## scheelite-type AgTcO4 [I41/a], holes
HSE06 + spin-orbit coupling results
Seebeck coefficient α for a doping density of 1e+18/cm³ at 900 K: 854 μV K⁻¹
Seebeck coefficient α for a doping density of 1e+19/cm³ at 900 K: 656 μV K⁻¹
Seebeck coefficient α for a doping density of 1e+20/cm³ at 900 K: 457 μV K⁻¹
Seebeck coefficient α for a doping density of 1e+21/cm³ at 900 K: 258 μV K⁻¹

## Fe3Al2Si3 [P-1], holes
HSE06 + spin-orbit coupling results
Seebeck coefficient α for a doping density of 1e+18/cm³ at 900 K: 532 μV K⁻¹
Seebeck coefficient α for a doping density of 1e+19/cm³ at 900 K: 446 μV K⁻¹
Seebeck coefficient α for a doping density of 1e+20/cm³ at 900 K: 257 μV K⁻¹
Seebeck coefficient α for a doping density of 1e+21/cm³ at 900 K: 97 μV K⁻¹

## BiCuSCl2 [Cmcm], holes
r²SCAN + spin-orbit coupling results
remark: The undoped crystal's own electrons and holes change the coefficient by 10 μV/K or more up to 10¹⁹ per cm³ at 600 K and up to 10²⁰ at 900 K, and the second set's often at heavier doping and lower temperature too. Those values, of which some even have their sign reversed, hang on the gap, and on giving electrons and holes the same relaxation time. r2SCAN usually makes a gap too narrow. HSE06 gives these bands a gap of 1.26 eV
Seebeck coefficient α for a doping density of 1e+18/cm³ at 900 K: -128 μV K⁻¹
Seebeck coefficient α for a doping density of 1e+19/cm³ at 900 K: -83 μV K⁻¹
Seebeck coefficient α for a doping density of 1e+20/cm³ at 900 K: 246 μV K⁻¹
Seebeck coefficient α for a doping density of 1e+21/cm³ at 900 K: 194 μV K⁻¹

## Ag2PdO2 [Immm], electrons
HSE06 + spin-orbit coupling results
Seebeck coefficient α for a doping density of 1e+18/cm³ at 900 K: -554 μV K⁻¹
Seebeck coefficient α for a doping density of 1e+19/cm³ at 900 K: -379 μV K⁻¹
Seebeck coefficient α for a doping density of 1e+20/cm³ at 900 K: -198 μV K⁻¹
Seebeck coefficient α for a doping density of 1e+21/cm³ at 900 K: -93 μV K⁻¹